[rev-vdW-DF2 with HSE06 band edges] bixbyite In2O3 (#206), lanthanum incorporated on the indium sublattice (LaIn), on the 24d site with 6 O neighbours at a mean 2.19 Å, with the pure elements as reservoirs (remark: not checked against measurements): formation energy with Fermi level in mid gap = -3.54 eV, most stable charge with Fermi level in mid gap = 0.00 e